Relaxed structures from a DFT study of these cases:
- a Si vacancy with added H near the interface of SiO2 on Si(001) (model 2)
- a Si vacancy near the interface of SiO2 on Si(001) (model 2)

They can include metastable forms and reference structures, such as a clean host or a free molecule. Learned potentials proposed many of the starting structures, and made any amorphous part.

A periodic cell (H7O84Si166, charge -3), relaxed in r2SCAN:
257
Lattice="12.1738 0 0 0 12.1738 0 0.0833 -0.0539 29.9199" pbc="T T T"
H 12.056 8.129 0.054
Si 9.024 6.907 0.23
Si 7.011 10.719 0.571
Si 4.087 5.214 0.668
O 7.823 7.917 0.662
Si 0.906 0.392 0.86
O 8.529 5.528 0.919
H 3.485 1.219 1.075
Si 10.042 2.994 1.109
O 3.832 6.764 1.059
Si 11.118 7.716 1.115
O 2.016 11.393 1.144
Si 4.876 1.727 1.222
Si 0.003 4.071 1.242
Si 10.888 11.619 1.283
O 2.96 9.073 1.869
Si 7.295 8.811 1.97
Si 6.112 0.023 2.239
Si 8.705 4.561 2.249
Si 1.112 2.308 2.334
Si 4.711 3.728 2.375
Si 3.516 7.626 2.423
Si 9.888 1.134 2.495
Si 12.027 6.04 2.486
Si 10.958 9.626 2.481
Si 2.483 10.532 2.465
Si 6.712 4.235 3.548
Si 5.561 7.974 3.515
Si 8.998 9.153 3.642
Si 4.314 11.471 3.637
Si 7.899 0.631 3.656
Si 2.943 2.972 3.705
Si 1.777 6.652 3.721
Si 10.232 5.436 3.829
Si 0.607 10.193 3.845
Si 11.608 1.791 3.904
Si 6.085 6.091 4.894
Si 3.649 1.135 5.003
Si 7.267 2.444 5.01
Si 4.907 9.681 5.029
Si 8.463 10.961 5.039
Si 2.366 4.811 5.068
Si 9.623 7.318 5.069
Si 10.92 3.639 5.183
Si 1.19 8.404 5.191
Si 0.018 12.077 5.159
Si 4.258 5.454 6.332
Si 1.863 0.539 6.45
Si 5.45 1.79 6.397
Si 7.82 6.663 6.409
Si 3.072 9.07 6.429
Si 6.672 10.326 6.428
Si 10.303 11.51 6.444
Si 9.063 3.007 6.457
Si 0.581 4.242 6.505
Si 11.478 7.849 6.47
Si 9.691 1.173 7.796
Si 1.213 2.375 7.799
Si 4.837 3.633 7.752
Si 8.454 4.847 7.799
Si 3.64 7.239 7.775
Si 7.241 8.487 7.787
Si 10.915 9.69 7.809
Si 2.451 10.893 7.807
Si 6.054 12.132 7.79
Si 12.122 6.059 7.85
Si 11.542 1.76 9.144
Si 9.074 9.078 9.139
Si 0.596 10.296 9.141
Si 7.87 0.563 9.154
Si 3.03 3.008 9.155
Si 6.632 4.231 9.169
Si 10.286 5.433 9.174
Si 1.809 6.682 9.162
Si 5.423 7.88 9.166
Si 4.253 11.511 9.191
Si 3.64 1.175 10.53
Si 7.21 2.371 10.516
Si 10.91 3.585 10.502
Si 2.41 4.845 10.507
Si 6.029 6.073 10.535
Si 9.7 7.285 10.523
Si 8.488 10.905 10.498
Si 12.164 12.103 10.518
Si 1.204 8.503 10.55
Si 4.806 9.672 10.575
Si 9.061 2.948 11.826
Si 0.574 4.22 11.839
Si 1.825 0.519 11.88
Si 4.215 5.441 11.913
Si 7.869 6.709 11.872
Si 11.528 7.915 11.885
Si 6.66 10.344 11.86
Si 10.329 11.469 11.863
Si 5.402 1.821 11.964
Si 2.983 9.055 12.007
Si 1.261 2.39 13.147
Si 8.416 4.798 13.118
Si 9.663 1.1 13.18
Si 12.103 6.063 13.177
Si 7.319 8.584 13.236
Si 10.975 9.714 13.328
Si 6 12.112 13.274
Si 4.731 3.652 13.351
Si 3.559 7.174 13.368
Si 2.412 10.912 13.369
Si 11.555 1.772 14.367
Si 10.22 5.414 14.43
Si 7.847 0.51 14.588
Si 6.673 4.269 14.593
Si 5.503 7.917 14.55
Si 2.835 3.16 14.716
Si 1.642 6.53 14.719
Si 9.134 9.169 14.697
Si 0.589 10.348 14.789
Si 4.252 11.5 14.758
Si 11.115 3.635 15.67
Si 3.671 1.308 15.906
Si 7.443 2.437 15.855
H 3.84 5.446 15.887
Si 6.469 6.247 15.897
Si 9.473 7.134 15.853
Si 12.165 0.183 15.969
Si 1.132 8.406 16.08
Si 4.879 9.593 16.107
Si 8.529 11.011 16.145
Si 1 4.703 16.305
O 7.97 6.701 16.505
Si 9.457 2.681 17.104
Si 4.411 6.173 17.069
Si 10.138 0.348 17.204
Si 5.573 1.979 17.176
Si 11.507 7.22 17.167
Si 1.788 1.049 17.267
O 0.068 5.781 17.284
Si 3.246 8.277 17.291
Si 6.782 9.994 17.514
O 5.367 3.365 18.017
Si 1.545 3.288 18.125
H 2.063 0.072 18.349
O 5.898 0.879 18.336
O 9.135 3.462 18.552
Si 4.335 4.447 18.621
O 11.178 7.58 18.732
O 10.36 10.086 18.802
O 2.927 3.702 18.924
O 3.076 8.531 18.926
Si 6.036 11.6 19.003
O 0.395 3.408 19.316
Si 10.645 11.621 19.271
Si 7.216 8.513 19.411
O 6.351 7.114 19.511
Si 10.331 8.662 19.548
O 8.796 8.183 19.71
O 4.602 11.193 19.658
O 12.173 11.751 19.846
Si 8.993 3.202 20.137
O 4.939 4.928 20.054
O 7.077 11.702 20.255
O 8.075 1.906 20.404
Si 2.993 8.281 20.514
Si 5.453 6.339 20.632
H 6.728 9.274 20.584
O 9.694 11.974 20.553
O 2.466 -0.007 20.796
O 10.444 2.878 20.764
Si 12.045 3.055 20.793
Si 8.238 0.394 20.946
O 1.497 7.804 20.929
O 11.137 8.919 20.928
O 8.326 4.44 20.961
O 4.15 7.244 21.008
Si 3.725 11.176 21
Si 0.884 0.144 21.079
O 0.555 1.695 21.327
O 3.209 9.678 21.293
Si 0.106 8.09 21.713
O 0.178 4.173 21.914
O 6.376 5.943 21.917
O 11.578 6.671 21.991
Si 7.407 4.736 22.271
O 4.619 11.605 22.273
H 8.102 0.336 22.406
O 0.594 11.497 22.428
O 6.658 3.357 22.709
Si 12.004 5.405 22.876
O 0.371 8.941 23.069
Si 0.105 10.465 23.545
O 8.287 5.178 23.567
O 5.008 1.546 23.687
O 1.148 5.808 23.702
Si 4.646 -0.017 23.781
O 10.708 10.77 23.795
O 10.855 5.167 23.973
Si 6.14 2.619 24.055
O 3.196 11.957 24.466
Si 9.454 4.742 24.609
O 5.744 11.405 24.68
O 7.327 1.833 24.841
O 9.552 3.133 24.762
O 8.22 10.598 24.774
O 5.598 6.338 24.929
O 6.318 8.864 24.942
O 0.957 10.682 24.913
O 5.481 3.734 25.007
O 3.227 5.212 24.988
Si 9.73 11.074 25.044
Si 1.642 5.394 25.17
O 9.65 0.51 25.275
Si 6.746 10.363 25.373
Si 8.82 1.887 25.478
Si 4.737 5.075 25.468
Si 2.409 11.048 25.538
O 0.972 3.96 25.575
Si 6.038 7.579 25.865
O 3.274 9.723 25.887
O 9.221 5.448 26.055
O 1.271 6.597 26.196
O 10.318 10.15 26.225
O 2.925 2.528 26.544
O 7.371 7.213 26.7
O 0.469 1.546 26.816
Si 1.371 2.918 26.764
O 4.833 7.895 26.894
O 6.699 10.484 27
O 2.208 11.8 26.952
O 8.742 2.208 27.05
O 4.737 5.122 27.081
H 3.604 2.59 27.225
Si 8.276 5.995 27.266
Si 3.722 8.994 27.277
O 12.024 8.488 27.49
Si 1.09 7.409 27.595
Si 11.135 9.862 27.582
Si 0.91 0.236 27.705
O 7.295 4.781 27.726
O 12.03 11.193 27.827
O 2.427 8.277 27.921
O 5.43 2.884 28.072
O 1.095 3.704 28.127
Si 5.761 4.477 28.142
O 5.534 0.271 28.241
O 4.426 10.04 28.3
Si 5.855 10.841 28.38
O 9.254 0.12 28.504
O 9.124 6.56 28.524
Si 8.866 1.692 28.567
O 0.914 6.265 28.736
O 10.01 9.777 28.761
Si 5.855 1.645 29.057
O 1.232 0.752 29.201
O 7.447 1.818 29.322
Si 1.287 4.766 29.317
O 9.89 2.612 29.402
O 5.465 5.11 29.586
Si 9.378 11.068 29.612
O 2.871 4.695 29.719

A periodic cell (H7O84Si166, charge -2, net moment 1 μB), relaxed in r2SCAN:
257
Lattice="12.1738 0 0 0 12.1738 0 0.0833 -0.0539 29.9199" pbc="T T T"
H 12.111 8.171 0.049
Si 9.061 6.93 0.2
Si 7.025 10.736 0.553
Si 4.118 5.245 0.679
O 7.853 7.921 0.661
Si 0.941 0.396 0.831
O 8.602 5.552 0.914
H 3.535 1.23 1.109
Si 10.063 2.996 1.099
O 3.896 6.8 1.064
Si 11.161 7.739 1.091
O 2.053 11.409 1.147
Si 4.922 1.754 1.228
Si 0.027 4.08 1.229
Si 10.911 11.631 1.263
O 3.004 9.093 1.885
Si 7.325 8.825 1.953
Si 6.15 0.044 2.229
Si 8.74 4.582 2.236
Si 1.144 2.321 2.31
Si 4.748 3.752 2.379
Si 3.558 7.645 2.427
Si 9.927 1.138 2.491
Si 12.064 6.058 2.465
Si 10.998 9.641 2.469
Si 2.522 10.553 2.466
Si 6.752 4.262 3.547
Si 5.601 7.989 3.524
Si 9.041 9.174 3.632
Si 4.359 11.484 3.635
Si 7.938 0.646 3.652
Si 2.97 2.991 3.694
Si 1.809 6.665 3.709
Si 10.281 5.448 3.822
Si 0.645 10.207 3.835
Si 11.656 1.798 3.888
Si 6.145 6.113 4.915
Si 3.69 1.151 4.997
Si 7.321 2.466 5.007
Si 4.957 9.702 5.037
Si 8.505 10.979 5.037
Si 2.405 4.827 5.061
Si 9.656 7.334 5.057
Si 0.062 12.091 5.145
Si 10.983 3.647 5.165
Si 1.236 8.417 5.179
Si 4.305 5.462 6.325
Si 1.906 0.545 6.442
Si 5.501 1.812 6.375
Si 9.129 3.024 6.441
Si 7.877 6.686 6.424
Si 11.52 7.865 6.449
Si 3.118 9.077 6.421
Si 6.726 10.338 6.434
Si 10.351 11.524 6.427
Si 0.632 4.255 6.498
Si 4.895 3.644 7.741
Si 6.111 -0.008 7.766
Si 9.761 1.188 7.782
Si 1.268 2.388 7.793
Si 8.526 4.86 7.79
Si 12.168 6.071 7.838
Si 3.695 7.253 7.766
Si 7.311 8.508 7.802
Si 10.958 9.705 7.797
Si 2.497 10.899 7.801
Si 7.941 0.578 9.128
Si 11.606 1.771 9.149
Si 3.083 3.026 9.148
Si 6.708 4.237 9.143
Si 0.634 10.297 9.138
Si 10.352 5.44 9.182
Si 1.857 6.687 9.153
Si 5.483 7.895 9.151
Si 9.153 9.082 9.164
Si 4.305 11.552 9.154
Si 3.68 1.188 10.526
Si 7.295 2.378 10.489
Si 10.987 3.596 10.512
Si 2.467 4.857 10.508
Si 6.115 6.08 10.499
Si 1.244 8.503 10.54
Si 4.875 9.723 10.52
Si 8.552 10.931 10.491
Si 0.046 12.109 10.519
Si 9.805 7.282 10.553
Si 9.134 2.955 11.823
Si 6.718 10.365 11.834
Si 1.864 0.547 11.901
Si 5.482 1.82 11.91
Si 0.642 4.225 11.866
Si 4.308 5.457 11.865
Si 7.94 6.719 11.853
Si 3.053 9.13 11.91
Si 10.39 11.472 11.874
Si 11.644 7.841 11.966
Si 8.51 4.82 13.105
Si 9.742 1.118 13.201
Si 1.341 2.422 13.197
Si 3.73 7.302 13.203
Si 7.402 8.61 13.202
Si 6.041 12.121 13.249
Si 4.833 3.633 13.271
Si 0.163 6.02 13.33
Si 11.025 9.691 13.329
Si 2.448 10.915 13.356
Si 11.623 1.797 14.434
Si 10.299 5.441 14.449
Si 6.727 4.284 14.536
Si 5.581 7.973 14.484
Si 7.887 0.509 14.57
Si 2.988 3.222 14.673
Si 2.141 6.52 14.742
Si 9.171 9.158 14.695
Si 4.283 11.499 14.74
Si 0.622 10.308 14.782
Si 10.837 3.563 15.743
Si 7.343 2.412 15.823
Si 6.347 6.234 15.824
Si 3.625 1.298 15.861
Si 9.412 7.113 15.869
Si 12.144 0.13 15.997
H 1.371 5.032 15.987
Si 1.204 8.312 15.988
Si 4.878 9.578 16.076
Si 8.501 10.983 16.134
O 7.887 6.665 16.449
Si 4.047 6.133 16.673
Si 0.362 4.502 16.961
Si 5.478 1.985 17.128
Si 11.472 7.31 17.129
Si 10.097 0.27 17.232
Si 9.267 2.56 17.154
Si 1.795 0.906 17.284
Si 3.228 8.284 17.282
Si 6.743 10.012 17.512
O 11.93 5.845 17.725
O 5.246 3.415 17.877
H 2.13 11.993 18.241
O 5.91 0.941 18.308
Si 1.42 3.01 18.379
Si 4.149 4.499 18.376
O 11.337 8.22 18.474
O 9.096 3.368 18.611
O 2.836 3.663 18.859
O 3.062 8.596 18.906
Si 5.998 11.66 18.988
O 9.826 10.207 19.239
Si 7.3 8.463 19.321
O 8.84 7.859 19.383
Si 10.466 11.685 19.402
O 6.259 7.219 19.499
Si 10.228 8.684 19.524
O 4.532 11.34 19.63
O 0.492 2.927 19.729
O 4.767 5.088 19.769
O 12.038 11.662 19.871
Si 8.898 3.228 20.206
O 7.053 11.745 20.231
O 7.881 2.018 20.519
Si 5.323 6.384 20.529
Si 2.943 8.359 20.492
H 7.139 9.276 20.55
O 9.646 0.133 20.666
O 2.323 0.036 20.799
O 10.322 2.934 20.911
O 1.433 7.931 20.906
Si 8.104 0.499 21.013
O 8.239 4.515 20.952
O 4.054 7.287 21.006
O 10.96 8.67 20.962
Si 3.647 11.274 20.967
Si 11.908 2.773 21.129
Si 0.744 12.118 21.16
O 3.217 9.752 21.261
O 0.161 1.335 21.735
Si 12.194 7.922 21.685
O 6.188 5.88 21.827
O 11.716 6.384 21.775
O 0.146 3.865 22.241
Si 7.286 4.762 22.247
O 4.548 11.744 22.224
O 0.649 11.021 22.323
H 7.906 0.359 22.46
O 6.587 3.368 22.732
Si 11.986 5.283 22.907
O 0.12 8.636 23.153
O 8.167 5.239 23.542
Si 12.213 10.206 23.552
O 1.098 5.787 23.73
Si 4.576 0.01 23.766
O 4.928 1.58 23.781
O 10.694 10.729 23.788
O 10.753 5.278 23.939
Si 6.096 2.633 24.089
O 3.121 11.899 24.418
Si 9.361 4.796 24.554
O 5.689 11.402 24.628
O 9.482 3.18 24.686
O 8.187 10.635 24.773
O 7.291 1.836 24.859
O 0.941 10.475 24.883
O 3.205 5.202 25.001
O 5.565 6.369 24.952
O 6.292 8.884 24.956
Si 9.709 11.094 25.016
O 5.486 3.763 25.061
O 9.646 0.539 25.208
Si 1.622 5.398 25.188
Si 8.811 1.914 25.429
Si 6.706 10.396 25.35
Si 4.715 5.099 25.486
Si 2.365 10.966 25.489
O 0.943 3.976 25.621
Si 6.018 7.606 25.885
O 3.293 9.699 25.887
O 9.164 5.468 26.024
O 1.275 6.62 26.2
O 10.288 10.188 26.225
O 2.907 2.458 26.515
O 7.354 7.246 26.72
O 0.444 1.554 26.832
Si 1.375 2.906 26.767
O 4.836 7.907 26.946
O 2.138 11.751 26.883
O 8.798 2.233 27.012
O 6.656 10.536 26.982
H 3.619 2.608 27.148
O 4.703 5.15 27.104
Si 8.257 6.016 27.251
Si 3.712 9 27.297
O 12.001 8.497 27.488
Si 1.077 7.426 27.594
Si 11.111 9.872 27.569
Si 0.895 0.224 27.68
O 7.281 4.8 27.724
O 11.996 11.204 27.85
O 2.405 8.3 27.941
O 5.409 2.905 28.069
Si 5.749 4.498 28.137
O 1.18 3.682 28.153
O 5.499 0.291 28.268
O 4.402 10.06 28.321
Si 5.827 10.863 28.369
O 9.271 0.146 28.494
Si 8.881 1.719 28.529
O 9.132 6.568 28.504
O 0.907 6.265 28.727
O 9.99 9.782 28.758
Si 5.858 1.674 29.044
O 1.276 0.727 29.173
O 7.454 1.838 29.27
Si 1.312 4.78 29.312
O 9.884 2.636 29.401
O 5.487 5.117 29.596
Si 9.385 11.09 29.592
O 2.882 4.738 29.767

A periodic cell (H7O84Si166, charge -2, net moment 1 μB), relaxed in r2SCAN:
257
Lattice="12.1738 0 0 0 12.1738 0 0.0833 -0.0539 29.9199" pbc="T T T"
H 12.074 8.14 0.063
Si 9.031 6.911 0.222
Si 7.014 10.717 0.567
Si 4.094 5.218 0.665
O 7.824 7.91 0.667
Si 0.907 0.391 0.857
O 8.551 5.533 0.923
H 3.494 1.211 1.095
Si 10.043 2.991 1.111
O 3.84 6.767 1.061
Si 11.125 7.721 1.111
O 2.016 11.394 1.15
Si 4.881 1.728 1.225
Si 0.007 4.072 1.239
Si 10.886 11.621 1.288
O 2.958 9.072 1.881
Si 7.294 8.809 1.966
Si 6.116 0.023 2.236
Si 8.706 4.563 2.247
Si 1.109 2.31 2.334
Si 4.714 3.73 2.374
Si 3.516 7.623 2.422
Si 9.89 1.133 2.503
Si 12.026 6.041 2.484
Si 10.96 9.626 2.484
Si 2.483 10.533 2.467
Si 5.561 7.972 3.518
Si 6.712 4.237 3.55
Si 8.999 9.154 3.644
Si 4.318 11.469 3.636
Si 7.898 0.632 3.66
Si 2.941 2.977 3.702
Si 1.774 6.651 3.719
Si 10.235 5.434 3.833
Si 0.606 10.195 3.847
Si 11.611 1.79 3.907
Si 6.089 6.092 4.902
Si 3.648 1.136 5.001
Si 7.267 2.445 5.016
Si 4.908 9.681 5.032
Si 8.461 10.961 5.042
Si 2.363 4.812 5.069
Si 9.614 7.318 5.069
Si 10.924 3.636 5.185
Si 1.191 8.403 5.189
Si 0.016 12.078 5.16
Si 4.257 5.452 6.332
Si 1.863 0.538 6.449
Si 5.449 1.79 6.395
Si 7.818 6.667 6.418
Si 3.073 9.068 6.428
Si 6.671 10.325 6.431
Si 10.301 11.511 6.442
Si 9.066 3.009 6.458
Si 0.583 4.243 6.506
Si 11.474 7.851 6.461
Si 4.837 3.632 7.749
Si 9.69 1.172 7.799
Si 1.214 2.375 7.799
Si 8.453 4.847 7.802
Si 12.116 6.06 7.848
Si 3.64 7.239 7.774
Si 7.238 8.488 7.793
Si 10.911 9.689 7.807
Si 2.453 10.892 7.806
Si 6.051 12.132 7.789
Si 11.544 1.759 9.145
Si 9.074 9.078 9.141
Si 0.595 10.294 9.138
Si 7.867 0.565 9.155
Si 3.03 3.009 9.153
Si 6.631 4.231 9.168
Si 10.284 5.434 9.177
Si 1.805 6.68 9.158
Si 5.419 7.88 9.169
Si 4.251 11.511 9.191
Si 3.64 1.175 10.53
Si 7.209 2.374 10.518
Si 10.91 3.585 10.501
Si 2.407 4.845 10.504
Si 6.029 6.073 10.535
Si 9.698 7.285 10.523
Si 1.202 8.501 10.546
Si 8.486 10.905 10.498
Si 12.165 12.101 10.515
Si 4.803 9.673 10.579
Si 9.061 2.948 11.825
Si 0.573 4.219 11.837
Si 1.826 0.519 11.879
Si 4.214 5.44 11.91
Si 7.867 6.708 11.872
Si 11.527 7.912 11.881
Si 6.659 10.342 11.86
Si 10.33 11.469 11.861
Si 5.401 1.821 11.965
Si 2.98 9.054 12.007
Si 1.26 2.39 13.145
Si 8.415 4.798 13.118
Si 9.664 1.101 13.178
Si 12.102 6.061 13.176
Si 7.316 8.583 13.237
Si 4.729 3.652 13.349
Si 10.973 9.714 13.327
Si 6.001 12.112 13.272
Si 3.558 7.171 13.366
Si 2.41 10.912 13.369
Si 11.556 1.772 14.365
Si 10.22 5.414 14.428
Si 5.5 7.917 14.549
Si 7.849 0.508 14.585
Si 6.672 4.268 14.591
Si 2.835 3.16 14.712
Si 1.641 6.526 14.719
Si 9.131 9.17 14.697
Si 0.586 10.349 14.788
Si 4.253 11.499 14.755
Si 11.114 3.635 15.667
Si 3.671 1.308 15.903
Si 7.445 2.435 15.851
H 3.846 5.456 15.873
Si 6.466 6.246 15.897
Si 9.472 7.135 15.851
Si 12.163 0.183 15.967
Si 1.131 8.404 16.076
Si 4.877 9.593 16.106
Si 8.527 11.01 16.145
Si 0.994 4.704 16.309
O 7.969 6.7 16.496
Si 9.458 2.68 17.105
Si 4.407 6.175 17.065
Si 10.14 0.345 17.207
Si 5.574 1.979 17.174
Si 11.504 7.222 17.168
Si 1.788 1.046 17.264
O 0.062 5.782 17.28
Si 3.243 8.279 17.291
Si 6.779 9.995 17.514
O 5.371 3.373 17.998
Si 1.545 3.284 18.125
H 2.064 0.065 18.341
O 5.896 0.882 18.334
O 9.135 3.463 18.548
Si 4.335 4.446 18.615
O 11.179 7.589 18.728
O 10.347 10.088 18.806
O 2.931 3.693 18.914
O 3.074 8.532 18.921
Si 6.036 11.604 19.005
O 0.395 3.404 19.311
Si 10.646 11.619 19.278
Si 7.213 8.509 19.41
O 6.343 7.115 19.505
Si 10.326 8.663 19.55
O 8.792 8.175 19.698
O 4.605 11.196 19.659
O 12.177 11.744 19.843
O 4.939 4.927 20.046
Si 8.992 3.207 20.136
O 7.087 11.702 20.245
O 8.075 1.909 20.398
Si 2.989 8.282 20.512
Si 5.448 6.339 20.63
H 6.729 9.277 20.579
O 9.7 11.984 20.558
O 2.467 -0.006 20.794
O 10.444 2.888 20.76
Si 12.046 3.055 20.792
Si 8.24 0.399 20.946
O 1.49 7.811 20.921
O 11.128 8.917 20.93
O 8.32 4.443 20.955
O 4.143 7.24 21.002
Si 3.726 11.177 21.002
Si 0.885 0.141 21.08
O 0.55 1.692 21.321
O 3.21 9.678 21.289
Si 0.102 8.091 21.712
O 0.186 4.173 21.91
O 6.371 5.943 21.915
O 11.58 6.669 21.987
Si 7.403 4.737 22.269
O 4.62 11.602 22.275
H 8.096 0.34 22.405
O 0.596 11.495 22.428
O 6.654 3.359 22.708
Si 12.006 5.403 22.872
O 0.367 8.94 23.068
Si 0.105 10.464 23.546
O 8.286 5.178 23.564
O 5.007 1.546 23.686
O 1.148 5.808 23.702
Si 4.646 -0.017 23.782
O 10.709 10.773 23.8
O 10.857 5.162 23.967
Si 6.138 2.619 24.054
O 3.197 11.955 24.468
Si 9.454 4.743 24.604
O 5.745 11.408 24.685
O 7.325 1.834 24.842
O 9.55 3.134 24.766
O 8.221 10.596 24.78
O 5.6 6.338 24.932
O 6.315 8.867 24.947
O 0.958 10.678 24.915
O 5.479 3.733 25.01
O 3.227 5.213 24.994
Si 9.731 11.077 25.047
Si 1.64 5.393 25.17
O 9.647 0.512 25.284
Si 6.746 10.365 25.374
Si 8.817 1.889 25.478
Si 4.737 5.075 25.468
Si 2.41 11.045 25.538
O 0.97 3.96 25.579
Si 6.038 7.58 25.866
O 3.276 9.721 25.892
O 9.223 5.452 26.051
O 1.268 6.595 26.199
O 10.319 10.154 26.232
O 2.924 2.512 26.541
O 7.371 7.215 26.704
O 0.467 1.545 26.821
Si 1.374 2.914 26.761
O 4.835 7.891 26.899
O 6.699 10.487 27.004
O 2.207 11.796 26.954
O 8.734 2.21 27.053
O 4.739 5.12 27.084
H 3.61 2.6 27.212
Si 8.279 5.998 27.26
Si 3.722 8.989 27.279
O 12.023 8.486 27.498
Si 1.09 7.408 27.595
Si 11.138 9.862 27.584
Si 0.912 0.234 27.704
O 7.302 4.783 27.73
O 12.031 11.193 27.842
O 2.427 8.274 27.926
O 5.437 2.884 28.076
O 1.108 3.699 28.13
Si 5.768 4.478 28.139
O 5.528 0.267 28.255
O 4.426 10.033 28.308
Si 5.85 10.837 28.377
O 9.263 0.124 28.508
O 9.129 6.562 28.522
Si 8.863 1.694 28.566
O 0.916 6.264 28.741
O 10.013 9.776 28.768
Si 5.857 1.645 29.058
O 1.235 0.752 29.203
O 7.448 1.805 29.333
Si 1.293 4.766 29.312
O 9.881 2.616 29.41
O 5.472 5.108 29.588
Si 9.382 11.069 29.608
O 2.873 4.692 29.733
